Computed values

crystal	symmetry	case	functional	remark	surface energy [J/m²]
PtNiCu6	C2/m	(010) slab, d_slab = 7.3 Å	HSE06 hybrid DFT	doubtful: it includes the strain energy of another functional's geometry	1.57
Ru2Co3	C2/m	(100) slab, d_slab = 3.6 Å	HSE06 hybrid DFT	doubtful: it includes the strain energy of another functional's geometry	2.24